amorphous InGaZnO4 quenched at 270 K/ps, O atom (neighbours Ga at 1.93 Å (which has 5 O), Zn at 2.04 Å (4 O), In at 2.19 Å (6 O), In at 2.22 Å (6 O)), defect-free, quenched sample 4 | r2SCAN (remark: not checked against measurements; a learned potential made the glass) | initial-state oxygen 1s core-electron binding energy minus its mean value in the film without defects: 0.43 eV
amorphous In-Ga-Zn oxide (In:Ga:Zn = 1:2:1), O atom (bonded to 3 Ga; 3.37 Å from the defect) at an O vacancy holding two H (charge 0; as two H on metals; the missing O was bonded to 3 In; nearest metals In at 2.1 Å, In at 2.1 Å, In at 2.1 Å, Ga at 3.2 Å and Zn at 3.7 Å) | r2SCAN (remark: not checked against measurements; a learned potential made the glass; with the core hole its sign may differ) | initial-state oxygen 1s core-electron binding energy minus its mean value in the film without defects: 0.42 eV | initial-state ΔBE(O 1s) vs. the same atom without the defect: 0.33 eV